First-principles data

Formula, Space group, Method, Coefficient of direct absorption for 589 nm light [per μm]
Mn₂Ge₂O₇, C2/m, r2SCAN+U shifted to the HSE06 gap, 12
TlMg(SO4)2, R-3, r2SCAN shifted to the HSE06 gap, 16
CuAgBr₄, C2/c, r2SCAN+rVV10 shifted to the HSE06 gap, 26
AlRbH₂, Pnma, r2SCAN shifted to the HSE06 gap, 9.8
SnCu₂Te₂, C2/c, r2SCAN+rVV10 shifted to the HSE06 gap, 47
Ba7Ir6O19, C2/m, r2SCAN shifted to the HSE06 gap, 35
NiK₄As₂, R3̄m, r2SCAN+rVV10 shifted to the HSE06 gap, 19
OsCrRbO₆, P312, r2SCAN shifted to the HSE06 gap, 46